Fr2LiNbSe4 (Fddd)
functional: r2SCAN+rVV10
EFG tensor eigenvalue Vzz for Nb: -1.23 ×10²¹ V/m²
ηQ(Nb): 0.78
absolute value of the nuclear quadrupole coupling constant of niobium: 9.49 MHz
Nb NQR frequency ν_NQR (highest line): 1.50 MHz
EFG tensor eigenvalue Vzz for Se: 1.06 ×10²¹ V/m²
ηQ(Se): 0.16

CaCo3B2 (P6/mmm)
functional: r²SCAN
real relative permittivity (n² − k²) at 633 nm: 0.98
imaginary part of the dielectric function at 633 nm: 15